HSE06 ΔSCF on r2SCAN+rVV10 geometries predicts that a surface N atom (bonded to 2 H and Si, and to C of the adsorbate; donating 2 H bonds to N; 0.1 Å below the adsorbate-free surface's top heavy atom) beside intact adsorbed hexafluoroacetylacetone (enol) on β-Si3N4(0001) with 6.0 NH2 and 6.0 NH per nm² (coverage 0.67 per nm²) (remark: its lab check passed, but had no case like this; at best metastable, as a reacted form is lower) has a N 1s core-electron binding energy (CEBE) from the adsorbate-free substrate's vacuum level on a scale anchored to one measured line of 403.98 eV and a N 1s binding energy shift relative to the substrate peak of 3.55 eV.